crystal & symmetry & method & result \\
\hline
Ba$_4$SnP$_4$ & P4$_2$/nmc, No. 137 & r2SCAN+rVV10 & highest phonon frequency ω$_{max}$ 327 1/cm; maximum ω$_{LO}$(Γ) 327 1/cm; average phonon frequency 138 1/cm; Debye temperature Θ$_D$ based on the mean phonon frequency ⟨ω⟩ 264 K; largest phonon band gap 73 1/cm; zero-point energy correction 25.6 meV atom⁻¹ \\
ThSiO$_4$ & I4$_1$/amd, No. 141 & DFT (r2SCAN) & highest phonon frequency ω$_{max}$ 1038 1/cm; maximum ω$_{LO}$(Γ) 1038 1/cm; average phonon frequency 428 1/cm; Debye temperature Θ$_D$ based on the mean phonon frequency ⟨ω⟩ 821 K; largest phonon band gap 187 1/cm; zero-point energy correction 79.6 meV atom⁻¹ \\
Sr$_6$Y$_2$Al$_4$O$_{15}$ & C2, No. 5 & DFT (r2SCAN) & highest phonon frequency ω$_{max}$ 928 1/cm; maximum ω$_{LO}$(Γ) 928 1/cm; average phonon frequency 340 1/cm; Debye temperature Θ$_D$ based on the mean phonon frequency ⟨ω⟩ 652 K; largest phonon band gap 126 1/cm; zero-point energy correction 63.2 meV atom⁻¹ \\
monoclinic Li$_2$Mn(SO$_4$)$_2$ & - & r2SCAN+U & highest phonon frequency ω$_{max}$ 1233 1/cm; average phonon frequency 491 1/cm; Debye temperature Θ$_D$ based on the mean phonon frequency ⟨ω⟩ 943 K; largest phonon band gap 342 1/cm; zero-point energy correction 91.4 meV atom⁻¹; specific heat capacity at constant volume c$_V$ (T = 298 K) 0.813 J g⁻¹ K⁻¹ \\